Ba2ZnMoN4 (space group Pmmn) by DFT-r2SCAN (remark: elastically unstable) -> 44 component of the elastic stiffness tensor in Voigt notation -29.8 GPa, 55 component of the elastic stiffness tensor in Voigt notation 47.5 GPa, 66 component of the elastic stiffness tensor in Voigt notation 47.5 GPa
Ba3Ag4Ge2 (space group C2/m) by DFT-r2SCAN -> 11 component of the elastic stiffness tensor in Voigt notation 64.8 GPa, 12 component of the elastic stiffness tensor in Voigt notation 29.6 GPa, 13 component of the elastic stiffness tensor in Voigt notation 26.6 GPa, 22 component of the elastic stiffness tensor in Voigt notation 80.8 GPa, 23 component of the elastic stiffness tensor in Voigt notation 30.7 GPa, 33 component of the elastic stiffness tensor in Voigt notation 68.3 GPa